Computed values

Hf3Zr3GaBi2 [P-62m], (10-10) surface, 6.6 Å film | HSE06 | density of states within about 0.2 eV of the Fermi level: 0.673 states/eV per atom
Cs2AlGaH4 [Pm] | LDA (remark: doubtful: it includes the strain energy of another functional's geometry) | energy of mixing from CsAlH2 and CsGaH2 in the Cmcm structure: -5.168 meV/atom
Fe2PtNi [I4/mmm, No. 139] | PBEsol | volume: 12 Å³ per atom
HfRhSi [Pnma, No. 62], neutral rhodium monovacancy (VRh), cell size N_atoms = 24 | HSE03 | density of states within about 0.4 eV of the Fermi level: 0.516 states/eV per atom
Cd2SnGeAs4 [I-4, No. 82], (100) surface, thickness t = 12.0 Å | r²SCAN | ionization energy: 4.9 eV
YTi2Co3 [P4/mmm, No. 123], (110) surface, thickness t = 10.5 Å | HSE06 (remark: doubtful: it includes the strain energy of another functional's geometry) | surface energy: 1.8 J/m²
YHf2N3 [P-3m1, No. 164], (11-20) surface, thickness t = 6.5 Å | r²SCAN | surface energy: 2.6 J/m²
CdInSbSe [R3m, No. 160], (11-20) surface, thickness t = 6.7 Å | PBEsol | calculated smallest direct gap: 1.055 eV
NaIn2GaI4 [P2/m, No. 10], neutral iodine antisite on the sodium site (INa), 32-atom supercell, elemental reference states | PBEsol | formation energy: 2.7 eV
PtPd14Bi [Amm2, No. 38], neutral palladium monovacancy (VPd) (site 2 of 7), cell size N_atoms = 32 | PBEsol | density of states within about 0.4 eV of the Fermi level: 1.429 states/eV per atom
Ca5MnP4 [Cm], (010) surface, 4.0 Å film | HSE12s (remark: not the ground state) | electron affinity: 2.2 eV
Pb3SnSSe3 [Amm2, No. 38], neutral selenium monovacancy (VSe) (next to 4 Pb and 2 Sn), 32-atom supercell, elemental reference states | HSE06 (remark: doubtful: it includes the strain energy of another functional's geometry) | formation energy: 2.2 eV
Heusler ZrCu2In | vdW-DF-cx | density of states within about 0.2 eV of the Fermi level: 0.336 states/eV per atom | mean Fermi velocity: 6.810 10⁵ m/s
UPt [Cmcm, No. 63] | HSE06 | density of states within about 0.2 eV of the Fermi level: 0.737 states/eV per atom | spin polarisation near the Fermi level: 15.53 %
BaMgSe2O8 [R-3, No. 148] | MACE-MPA-0 (machine-learned potential) | shear modulus (Hill average): 24.68 GPa | Young's modulus (Hill average): 61.86 GPa | elastic constant C11: 98.88 GPa | elastic constant C12: 31.00 GPa | elastic constant C13: 27.51 GPa | elastic constant C33: 41.79 GPa
Zr2MoSi2 [P4/mbm, No. 127], neutral molybdenum monovacancy (VMo), cell size N_atoms = 30 | MS-PBEl | density of states within about 0.4 eV of the Fermi level: 0.412 states/eV per atom
Li2CdSiS4 [I-4, No. 82], indium substitutional on silicon (InSi), on 1 of 4 sublattice sites | SCAN (remark: doubtful: it includes the strain energy of another functional's geometry) | substitution energy: 2.3 eV
SrAuAs [P63/mmc, No. 194], selenium substitutional on arsenic (SeAs), on 1 of 8 sublattice sites | PBEsol | substitution energy: 0.1 eV
KAg3Te2 [C2/m, No. 12], (110) surface, thickness t = 4.3 Å | r²SCAN | calculated smallest direct gap: 2.184 eV
TiSi [Cmcm, No. 63] | HSE06 | density of states within about 0.2 eV of the Fermi level: 0.263 states/eV per atom | mean Fermi velocity: 4.144 10⁵ m/s
YAl6 [P4/nbm, No. 125], zirconium substitutional on yttrium (ZrY), on 1 of 4 sublattice sites | r2SCAN+D3(BJ) (remark: doubtful: it includes the strain energy of another functional's geometry) | substitution energy: 0.8 eV
Ti4RhCo [P4/mmm, No. 123] | HISS | density of states within about 0.4 eV of the Fermi level: 0.444 states/eV per atom | spin polarisation near the Fermi level: 11.97 %
TaRuPd2 [P4/mmm, No. 123], zirconium substitutional on tantalum (ZrTa), on 1 of 8 sublattice sites | optB88-vdW (remark: doubtful: it includes the strain energy of another functional's geometry) | substitution energy: -0.9 eV
WMo2CrN4 [P3m1] | SevenNet-0 (machine-learned potential) | formation energy: -0.4 eV per atom
LaCdIn2Al4 [P4/mmm] | WC | density of states within about 0.4 eV of the Fermi level: 0.390 states/eV per atom
Pt4Au5 [I4/mmm], neutral H interstitial, 27-atom cell | HSE06 | density of states within about 0.4 eV of the Fermi level: 0.461 states/eV per atom
GaBP2 [P3m1, No. 156], neutral phosphorus antisite on the gallium site (PGa) (site 1 of 2), cell size N_atoms = 32 | HSE06 (remark: doubtful: the k-points may have missed a band edge, or a crossing of bands) | calculated widest gap near the Fermi level: 0.215 eV | calculated gap between filled and empty levels: 0.215 eV
DyAlO3 [Pnma] | PBEsol+SOC | magnetic moment: 1.0 μB per atom
In3GaSe3S, neutral selenium antisite on the sulfur site (SeS) in a sheet, 32-atom supercell, elemental reference states | HSE06 | formation energy: 0.0 eV
Ba3RuCu2O9 [P-3m1, No. 164] | r2SCAN+D3(BJ)-ATM | density of states within about 0.4 eV of the Fermi level: 0.408 states/eV per atom | spin polarisation near the Fermi level: 57.27 % | largest spin moment on one atom: 0.911 μB
Zr3C2O [C2/m, No. 12], (010) surface, thickness t = 9.8 Å | AM05 | density of states within about 0.2 eV of the Fermi level: 0.411 states/eV per atom
BaIn2Ga [Amm2, No. 38], (010) surface, thickness t = 5.0 Å | HSE06 | calculated band gap: 0.0 eV